Simulation summary

At the r²SCAN+D3(BJ)-ATM level, RbMgP₃O₆ (R3) shows a heat of formation of -2.08 eV atom⁻¹.
At the HSE06 level, Sr₂CuAg₃Te₄ (C222) shows a heat of formation of -0.81 eV atom⁻¹.
According to SevenNet-l3i5 (machine-learned potential), FeNiCo₂Ge₈ (Immm) (remark: doubtful: it relaxed to a cell whose proportions differ from the given one's by over 8%) has a heat of formation of -0.08 eV atom⁻¹.
At the LDA level, MgCdSi2Sb4 (I-4) shows a heat of formation of 0.03 eV atom⁻¹.